In₂MnFeO₆ (space group No. 187) by DFT (LDA) (remark: doubtful) => density of states within about 0.2 eV of the Fermi energy 0.099 states/eV per atom, spin polarisation of the electronic states near the Fermi level -37.82 %
Hf₄ZrC₄N (space group No. 160) by LAK => density of states within about 0.2 eV of the Fermi energy 0.136 states/eV per atom
Ge₂Si (space group No. 225), same cell size and shape as Ni₂Si by DFT (LDA) => density of states within about 0.2 eV of the Fermi energy 0.341 states/eV per atom, mean carrier speed at the Fermi energy 14.62 10⁵ m/s
NbW (space group No. 11) by TPSS => density of states within about 0.2 eV of the Fermi energy 0.671 states/eV per atom
CdRhGe₃ (space group No. 107) by LAK => density of states within about 0.2 eV of the Fermi energy 0.320 states/eV per atom
MnCuCd₂ (space group No. 123), ε_biax = +2.4% in the (001) plane, all other strains zero by DFT (LDA) => density of states within about 0.2 eV of the Fermi energy 0.563 states/eV per atom, spin polarisation of the electronic states near the Fermi level -48.37 %, maximum local spin moment 4.109 μB
GeSiCSn (space group No. 25) by optB88-vdW => density of states within about 0.2 eV of the Fermi energy 0.410 states/eV per atom, mean carrier speed at the Fermi energy 6.830 10⁵ m/s
AuScO₂ (space group No. 99) by DFT-PBE => density of states within about 0.2 eV of the Fermi energy 0.371 states/eV per atom, mean carrier speed at the Fermi energy 2.167 10⁵ m/s
ordered ZnSe₀.₅Te₀.₅ (space group No. 166) by DFT-PBEsol => density of states within about 0.2 eV of the Fermi energy 0.315 states/eV per atom, mean carrier speed at the Fermi energy 6.294 10⁵ m/s
In₂NP (space group No. 156), (101̄0) in-plane biaxial strain of +0.8% by DFT-PBEsol => density of states within about 0.2 eV of the Fermi energy 0.131 states/eV per atom, strain energy 1.101 meV per atom, mean in-plane stress (negative in compression) 1.146 GPa
Co₂PtAl₄ (space group No. 8), same cell size and shape as Co₂NiAl₄ by r2SCAN+rVV10 => density of states within about 0.2 eV of the Fermi energy 0.343 states/eV per atom, spin polarisation of the electronic states near the Fermi level -23.82 %, maximum local spin moment 0.934 μB
GePbCSn (space group No. 156) by DFT-PBEsol => density of states within about 0.2 eV of the Fermi energy 0.355 states/eV per atom